crystal  symmetry  case  theory  remark  result
Rb2NiCl5  I4mm  Br(Cl) defect (site 2 of 2), 1 in 20  EV93  -  net spin moment of the cell 4.008 μB; largest spin moment on one atom 0.734 μB
Ba4SrAu  P21/m  Ga substituting for Au, 1 in 4  PBEsol  doubtful: the moment doesn't fit the electron count, so bands are partly filled on this k-mesh  net spin moment of the cell 1.686 μB; largest spin moment on one atom 0.074 μB
Cd2Si2P3As  C2  Sn(Si) defect, 25% Sn  HSE06  -  lattice constant a 12.29 Å; lattice constant b 5.790 Å; lattice constant c 5.827 Å; mean distance from the doped site to its 4 nearest neighbours 2.511 Å; change in volume per atom 4.695 %
(11-20) In4NP3 surface  P3m1  6.0 Å film  PBEsol  -  electron affinity 4.41 eV
CaPdAgZn  R3m  -  PBEsol  -  lowest optical phonon at the zone centre (negative if imaginary) 75.29 cm⁻¹
Ba3OsRu2Rh3P6  F222  -  r²SCAN  -  formation energy -1.09 eV/atom
(11-20) CsScGeBr6 surface  P312  7.0 Å film  r²SCAN  -  surface energy 0.08 J/m2
Sc2Pd3Al  P-3m1  In(Al) defect, 1 in 8  PBEsol  -  density of states within about 0.4 eV of the Fermi level 0.564 states/eV per atom
La3In2Ge  -  (10-10) surface slab, about 9 Å thick (on the ordered crystal's own axes), with Mg for the outermost In  PBEsol  -  work function 3.24 eV
B2 TiRu  Pm-3m  (110) surface, 8.6 Å film  LDA  doubtful: it includes the strain energy of another functional's geometry  surface energy 3.08 J/m2
In8P5Sb3  P1  As(Sb) defect (site 1 of 3), 1 in 6  LDA  doubtful: it includes the strain energy of another functional's geometry  substitution energy -0.40 eV
TaIr2  -  (010) surface slab, about 12 Å thick, with Co for the outermost Ir  PBEsol  -  net magnetic moment 0.09 μB/atom